an AlGeTaO6(101) slab (#102) was studied in r²SCAN, where its surface energy equals 1.20 J/m^2.
a Nb2CN(10-10) slab (#194) was studied in r²SCAN, where its surface energy equals 2.02 J/m^2.